Simulation summary

formula	space group	case	theory	remark	ΔE relative to the R32 ordered structure (67% unlike pairs) [meV/atom]
rhombohedral W2MoN3	R32, rhombohedral	42% unlike-species pairs, R32 ordering	DFT-PBE	doubtful: it includes the strain energy of another functional's geometry	-7.367